Simulation summary

PBE0-D3(BJ)//ωB97X-D3(BJ) predicts that the homogeneous gas reaction in which WCl6 and SiH2Cl2 swap ligands to yield WHCl5 and SiHCl3 (remark: not checked against measurements) has a heat of reaction ΔH at 298 K of -10.1 kJ/mol.

r2SCAN-D4/SMD//B3LYP-D4 predicts that H3PO4 + Ta(O)(OH)2(NHTa(O)(OH)2) → Ta(O)(OH)2(OP(O)(OH)2) + Ta(O)(OH)2(NH2) (aqueous phase) (purely implicit solvation in pure water, undissociated molecules at 1 M) (remark: checked against only a few measurements) has a Gibbs free energy change for the reaction at 25 °C of -51.1 kJ/mol.

a collision-limit estimate on ωB97M(2)//PBE0-D3(BJ) predicts that the gas-phase reaction MoO(OiPr)4 → MoO(OiPr)3 + OiPr (remark: not checked against measurements) has a log10 of the upper limit to the high-pressure-limit rate constant (s⁻¹) at 200 °C of -10.6, a log10 of the upper limit to the high-pressure-limit rate constant (s⁻¹) at 300 °C of -5.0 and a log10 of the upper limit to the high-pressure-limit rate constant (s⁻¹) at 400 °C of -1.1.

DFT-r2SCAN gives the Σ3 (77-5)/(-1 -1 11)[1-10] asymmetric tilt grain boundary in rock-salt TiN (remark: not checked against measurements) a separation energy of 2.57 J/m².

r2SCAN+rVV10 predicts that the band of the antisymmetric C-H stretch of CH3 bonded to Si (2 modes per cell) at the reacting site after the step N-H* + SiMe2(NMe2)2 → N-SiMe(NMe2)2* + CH4 on β-Si3N4(0001) with 6.0 NH2 and 6.0 NH per nm² (1.5 nm² cell) (remark: such values missed their lab check in r2SCAN+rVV10; the product may have lower forms) has a minimum harmonic wavenumber among the band's modes of 3079 cm^-1 and a highest harmonic frequency in the band of 3098 cm^-1.

PBEsol + transition-state theory with r2SCAN vibrations predicts that CoSi in P213 (stoichiometric crystal) (remark: the same calculation in r2SCAN missed its lab check on diffusion in compounds; a lower path may exist) has a -d ln D/d(1/kBT) at 300 °C, D being the net-transport (not tracer) diffusivity of Co of 4.28 eV, a log₁₀(D / cm² s⁻¹) for net Co transport at 100 °C (non-tracer) of -58.5, a log₁₀(D / cm² s⁻¹) for net Co transport at 300 °C (non-tracer) of -38.4 and a log₁₀(D / cm² s⁻¹) for net Co transport at 400 °C (non-tracer) of -32.8.

r2SCAN+rVV10 gives zinc-substituted bulk Al0.75Sc0.25N in the graphite-like hexagonal phase (sheets held planar, 12.5% of cations substituted, compensated by removing 4.17% of the nitrogen) (relaxed lattice parameters and positions (zero stress), one Al30Sc12Zn6N46 SQS, no configurational averaging) (remark: the same calculation in HSE06 missed its lab check) a calculated bandgap energy (counting any defect levels) of 0.40 eV.

r2SCAN+rVV10 predicts that free-standing monolayer 1H-MoS2 with a 21.8° tilt boundary of pentagons and heptagons, with Mo-Mo bonds (in a periodic sheet of 120 atoms) (remark: the cell has a second, opposite boundary) has a highest occupied level relative to vacuum of -5.43 eV and an E_LUMO vs. vacuum of -5.31 eV.

B3LYP-D4/C-PCM predicts that the aqueous cleavage of the Ti-O bond of Ti(OH)2F-OTi(OH)3 (a cluster model of TiO2) by OH⁻ (3 further explicit waters, etchant at 1 mol/L, hydrolysis) (remark: this method missed its lab check; the metal has fewer neighbors than in many solids, so may react far more easily than its film; the metal may hold too few waters; ωB97M-V's barriers on metals are below measured ones; forms with a further bridge, which can be much lower, were left out) has an increase in Gibbs energy at 25 °C across the pair of points setting the barrier in ωB97M-V of 50.2 kJ/mol.

HSE06 on r2SCAN geometries gives a Zn atom (bonded to 4 O at 1.96 to 2.05 Å) in amorphous In-Ga-Zn oxide (In:Ga:Zn = 5:1:3) (defect-free, quenched sample 4) (remark: such values missed their lab check; a learned potential made the glass) a ⁶⁷Zn NMR quadrupolar coupling parameter C_Q of -7.6 MHz.

ωB97M-V/SMD//B3LYP-D4 with no outer waters gives the aqueous equilibrium [CoF3(H2O)2]⁻ + F⁻ ⇌ [CoF4]²⁻ + 2 H2O (remark: this method missed its lab check; the method's mean absolute error on like measurements is 8.1 log units) a log₁₀ K_bind (25 °C) of 10.6 and a standard reaction Gibbs energy at 25 °C of -60.4 kJ/mol.

r2SCAN+rVV10 gives the reaction Hf(NMe2)4 → C8H23HfN4* + H* (by C-H scission; Hf(NMe2)4 = tetrakis(dimethylamido)hafnium) at a full inhibitor layer of 1,2,4-triazole (bound by triazole → C2H3N3*; 3.8 per nm²), less one molecule per cell, on bare Ru(0001) (1.57 nm² cell) (remark: an unconfirmed saddle) a transition-state C–H distance (reacting atoms) of 1.58 angstrom, a transition-state H–Ru distance (reacting atoms) of 1.72 angstrom and a transition-state C–Ru distance (reacting atoms) of 2.37 angstrom.